Simulation summary

When a Si atom (bonded to 3 O at 1.62 to 1.64 Å and 1 Si at 2.43 Å; 5.8 Å from the defect's centre; 1.4 Å into the amorphous SiO2 from the interface) at a regular Si-Si bond with added H (charge +1; 1.1 Å into the Si from the interface) in a stack of SiO2 on (001) silicon (model 3) is calculated with HSE06 ΔSCF (remark: atoms' shifts narrowly missed their lab check; one small model of the interface; the named bond stays whole, and another breaks; the frozen core made Si's shifts 12% too large in test molecules; includes this model's interface dipole), the Si 2p core-level shift relative to the mean binding energy inside defect-free Si is 3.34 eV.